lithium rhodium selenide (LiRhSe2) (P-3m1) was studied in HSE, where its calculated band gap equals 1.30 eV. zincblende LaN was studied in HSE, where its calculated band gap equals 2.17 eV. sodium platinum rhodium oxide (Na2PtRh2O6) (C2/m) was studied in r²SCAN, where its calculated band gap equals 1.58 eV. Within HSE, ordered CuTe0.5Se0.5S (Cmc21) is found to have a calculated band gap of 0.91 eV.